adsorbate-free W (110) facet, F atom (bonded to B, and to W of the surface; one of 3 alike) of intact adsorbed BF3, surface coverage 0.88 nm⁻² by r2SCAN+rVV10 -> bonded F–B distance 1.41 angstrom, F–W bond length to the surface 2.32 angstrom, Δz above the uppermost heavy atom of the adsorbate-free surface 2.3 angstrom
bare AlN(10-10) surface, F atom (in BF2; bonded to B, and to Al of the surface) of reacted BF3 (split into BF2 (on Al and N) and F (on Al)), surface coverage 1.08 nm⁻² by r2SCAN+rVV10 (remark: other products may be lower) -> bonded F–B distance 1.44 angstrom, F–Al bond length to the surface 1.92 angstrom, Δz above the uppermost heavy atom of the adsorbate-free surface 1.5 angstrom